DFT results

atomic O adsorbed on hydroxylated anatase TiO2(001), with 4.7 terminal OH per nm², coverage 0.78 per nm² by r2SCAN+rVV10 (remark: the real surface's reconstruction is left out; a bond of the surface opens) → closest bonding distance of adsorbate O to surface Ti 2.04 angstrom, shortest bond from adsorbed O to substrate O 1.47 angstrom
single layer of 2H-WSe₂ in vacuum with two adjacent selenium atoms missing from the same plane by r2SCAN+rVV10 (remark: not checked against measurements) → neutral-state formation energy with the Se chemical potential set to elemental solid Se 5.74 eV, E^f(q = 0) at the W-rich limit 4.12 eV, E^f(q = 0) at the Se-rich limit 5.74 eV
reaction 4/3 AlH3(N(CH3)3)(g) + 2 MoOCl3(g) → Mo(s) + MoO2Cl2(g) + 4/3 AlCl3(g) + 4/3 N(CH3)3(g) + 2 H2(g) by RPBE//rev-vdW-DF2 (remark: this method missed its lab check, putting depositions too far uphill) → reaction energy (electronic) -3.58 eV, reaction free energy at 200 °C with each gas at 1 bar -4.71 eV, reaction free energy at 300 °C with each gas at 1 bar -4.93 eV, reaction free energy at 400 °C with each gas at 1 bar -5.14 eV
S-adsorbed Cu(111) (θ = 6.1 S/nm², initially adsorbate-free surface), reaction H2S(g) → S(surface) + H2(g), 0.66 nm² cell by rev-vdW-DF2//r2SCAN+rVV10 (remark: r2SCAN+rVV10 missed its lab check) → average ΔE of reaction over the coverage range from zero to the present coverage -1.15 eV
gas-phase dissociative electron attachment e⁻ + SiF3(StBu) → SiF3⁻ + StBu by r2SCAN-D4//ωB97X-D3(BJ) (remark: not checked against measurements) → 0 K thermochemical limit for the reaction 1.74 eV
gas-phase reaction [GaCl2(NEtMe)]2 → 2 GaCl2(NEtMe) by ωB97M(2)//PBE0-D3(BJ) (remark: not checked against measurements) → ΔH_diss(298 K) 247.5 kJ mol⁻¹
gas-phase reaction of MoF₆ with Al(N(CH₃)₂)3 giving Mo(N(CH₃)₂)F₅ and Al(N(CH₃)₂)2F by ligand exchange by ωB97M-V//ωB97X-D3(BJ) (remark: not checked against measurements) → TS enthalpy at 298 K relative to separated reactants (singlet pathway, step 1 of 2) -5.5 kJ mol⁻¹
wz-CoO(0001) with 5.7 bridging OH nm⁻², as a model of the native oxide on cobalt, reaction O-H* + MoO2Cl2 → O-MoO2Cl* + HCl, 1.40 nm² cell by r2SCAN+rVV10 (remark: not checked against measurements) → reaction energy between isolated reactants and isolated products, surface annealed -1.61 eV
wurtzite AlN with 8.33% Ca and 8.33% Si on the cation sublattice, (0001) film at +2% biaxial strain, one quasi-random Al40Ca4Si4N48 cell, lowest unconstrained path found for polarization reversal in 48 formula units by r2SCAN+rVV10 (remark: not checked against measurements) → barrier height for polarization switching 73.3 meV per formula unit
SiO₂ (amorphous), reaction Si-O + H2S → Si-SH + H-O of one molecule with one Si-O bond, at one 1.62 Å bond picked as typical, with the attacked Si bonded to 4 O, and the leaving O to 2 Si at an angle of 142° to the bond by rev-vdW-DF2 on r2SCAN+rVV10 geometries (remark: the same calculation in r2SCAN+rVV10 missed its lab check on reaction energies; a learned potential made the glass) → energy change on reaction, starting from the free gas and the gas-free glass (negative when favoured) 1.29 eV
clean, 2×1-reconstructed (001) face of silicon, band of the Sn-H stretch of SnH3 bonded to Si (the lower in wavenumber of 2 such; one mode per cell) at the reacting site after the step SnH4(g) → SnH3* + H* (at the two atoms of one dimer (bare Si and bare Si)), 2.4 nm² cell by rev-vdW-DF2 (remark: the product may have lower forms) → harmonic vibrational wavenumber ν̃ 1776 cm^-1
amorphous HfO₂ film surface with an areal OH density of 6.7/nm², reaction toluidine → toluidine* (which only swaps a proton with the surface; toluidine = p-toluidine), 1.19 nm² cell, gas at 10 Pa by transition-state theory on optB88-vdW//r2SCAN+rVV10 (remark: r2SCAN+rVV10 missed its lab check on sticking probabilities; one patch of a glass that a learned potential made; the step only swaps a proton, and leaves the molecule whole) → activation energy for reaction out of the adsorbed state from the Arrhenius equation at 250 °C 1.18 eV, log k (base 10, k in s⁻¹) for the surface reaction from the adsorbed state at 250 °C 1.8, log10 of the gross forward rate per site in s⁻¹ at 250 °C, not corrected for the reverse reaction 1.2
amorphous InGaZnO4 with 6.9 OH per nm², F atom (bonded to Ga and Zn of the surface) of reacted F2 (split into F (on Ga and Zn) and F (on Ga)), coverage 0.86 per nm² by r2SCAN on r2SCAN+rVV10 geometries (remark: one small patch, and a learned potential made the glass; the surface is metastable, as it has a lower form; other products may be lower) → Bader atomic charge q(F) in the electronic ground state -0.76 e, Bader charge on F in the core-hole state, including the charge of the hole -0.02 e, number of electrons gained by the adsorbate on core-hole formation from Bader analysis, which overestimates the charge transfer 0.25
gas-phase reaction SiF3(NMe2) → SiHF3 + MeN=CH2 by CCSD(T)//PBE0-D3(BJ) (remark: not checked against measurements) → 298 K reaction enthalpy 164.2 kJ mol⁻¹
polar orthorhombic (Pca21) Hf₀.₅Zr₀.₅O₂ with Sb on 18.8% of the cation sites and compensating vacancies on 4.69% of the O sites, stress-free, one quasi-random Hf13Zr13Sb6O61 cell, single domain, axis 1 the long one and 3 along the polarization as counted from fluorite by DFT-PBEsol (remark: not checked against measurements) → e33 -1.00 C/m², e31 -1.57 C/m², e32 -1.29 C/m², e15 -0.42 C/m², e24 0.44 C/m²
RhAl (space group No. 221), B interstitial defect (Bᵢ), most stable site, B next to 2 Rh and 4 Al, B taken from α-rhombohedral B by r2SCAN+rVV10 on rescaled r2SCAN geometries (remark: not checked against measurements) → solution energy E_sol excluding zero-point energy 4.10 eV
Si–O bond-breaking reaction of the SiO₂ model cluster Si(OSiH₃)₂(OH)-OSiH₃ with HO₂⁻ (O–O bond retained) in water, 3 further explicit waters, etchant at 1 mol/L, associative path by ωB97M-V/SMD//B3LYP-D4 (remark: this method missed its lab check) → electronic energy of the reactant complex relative to the isolated reactants -83.0 kJ mol⁻¹, ΔE‡_el (separated reactants → TS1, Si-O bond formation) -33.2 kJ mol⁻¹, electronic energy ΔE of the addition intermediate referenced to the free reactants -78.9 kJ mol⁻¹, ΔE(TS2, Si–O cleavage) relative to separated reactants -27.4 kJ mol⁻¹, electronic energy of the product complex relative to the isolated reactants -59.0 kJ mol⁻¹
reaction Ru(C6H6)(tmm)* → Ru(CH2C(CH)CH2)(C6H6)* + H* on Ru(0001), tmm: trimethylenemethane by harmonic transition-state theory on optB88-vdW//rev-vdW-DF2 (remark: the same calculation in rev-vdW-DF2 missed its lab check on barriers) → log10 of the forward rate constant in s⁻¹ at 200 °C 7.0, log10 of the forward rate constant in s⁻¹ at 300 °C 7.9, log10 of the forward rate constant in s⁻¹ at 400 °C 8.6, log10(k_rev/s⁻¹) at 300 °C, per site at unit coverages -14.5, log10 γ at 300 °C, γ = reaction probability per gas-surface collision 0.0
adlayer of atomic Ti on Si/Ti-terminated C54-TiSi2(131) (axes a < b < c), 1.11 nm² cell by RPBE//rev-vdW-DF2 (remark: not checked against measurements; lies above a mixture of thinner and denser layers in rev-vdW-DF2; the program warned about an electronic state) → E_form per adsorbate (mean, 10.9 nm⁻², μ_Ti = bulk Ti) 0.11 eV, E_form per adsorbate (mean, 12.7 nm⁻², μ_Ti = bulk Ti) 0.10 eV
dissociation step *CH₃C(C)CH → *CH₃CCH + *C on the (111) facet of Al₃Sc terminated by both Al and Sc by optB88-vdW//rev-vdW-DF2 (remark: the same calculation in rev-vdW-DF2 missed its lab check) → forward barrier E_a,fwd, referenced to the adsorbed reactant 1.34 eV
the reaction Rh(acac)(cod)* → Rh(cod)* + acac* on Rh(111), acac: acetylacetonate, cod: 1,5-cyclooctadiene by rev-vdW-DF2 (remark: this method missed its lab check) → forward barrier E_a,fwd, referenced to the adsorbed reactant 0.35 eV, transition-state level on the energy profile, with the gas-phase reactant as zero -2.33 eV
4H-SiC, P–C complex (P(Si)–Cᵢ), 4H polytype, charge +1, spin 1, on the hexagonal site of Si, about Cs symmetry, nucleus: Si with 4 C at 1.82 to 1.90 Å, 2.56 Å from the atom with the most spin by DFT-HSE06 (remark: the isotropic part lacks core polarization) → Fermi-contact hyperfine coupling a for silicon-29 -26.1 MHz, ²⁹Si anisotropic HFCC A_aniso (A∥ = A_iso + 2A_aniso) -2.72 MHz
A-La₂O₃, O vacancy (VO), charge +1, spin 1/2, on the O site with 6 La at a mean 2.73 Å, about D3d symmetry by DD-PBE0 on HSE06 geometries → total spin population on the La atoms 0.74 electrons, total spin population on the O atoms 0.26 electrons
wurtzite Zn₀.₆₇Mg₀.₃₃O with gallium substituted on 12.5% of cation sites and a compensating cation-vacancy concentration of 6.25% of cation sites, stress-free, one quasi-random Zn23Mg16Ga6O48 cell by DFT-HSE06 (remark: not checked against measurements) → open-circuit LA velocity along c, v_L^D 6.27 km s⁻¹